compound & space group & case & method & result \\
\hline
Pt$_7$Fe$_2$ & No. 162 & ε_[0001] = +0.5%, uniaxial & MEAM (force field) & strain energy 0.273 meV atom⁻¹; uniaxial normal stress (compression negative) 1.208 GPa \\
GaInCo$_2$Ir$_2$Hf$_2$ & No. 115 & biaxially strained by +1% in the (001) plane & PET-OMat-S (machine-learned potential) & strain energy 2.400 meV atom⁻¹; mean biaxial stress (tension positive) 2.468 GPa \\
tetragonal calcium titanate & No. 140 & ε_[110] = +1.5%, uniaxial & GGA-PBEsol & strain energy 2.148 meV atom⁻¹; uniaxial normal stress (compression negative) 4.091 GPa \\
CdLaCsTe$_3$ & No. 63 & ε_[100] = +1.5%, uniaxial & r²SCAN & strain energy 1.006 meV atom⁻¹; uniaxial normal stress (compression negative) 0.557 GPa \\